Simulation summary

r2SCAN+U+rVV10 predicts that K2LiTiBr6 in P21/c, monoclinic has a quadrupole coupling size (Li) of 0.019 MHz, a highest NQR line (Li) of 0.010 MHz, a field gradient Vzz (Ti) of 8.44 ×10²¹ V/m², a field gradient's asymmetry (Ti) of 0.15, a quadrupole coupling size (Ti) of 50.4 MHz and a highest NQR line (Ti) of 10.8 MHz.